Calculated properties

ZnSiSb2 in I-42d; the study of doping limits (r2SCAN, against HSE06's band edges); E_CBM − E_pin for n-type doping 0.59 eV; p-type Fermi-level pinning energy above the valence-band maximum -0.27 eV; doping limit (lesser of n-type and p-type) -0.27 eV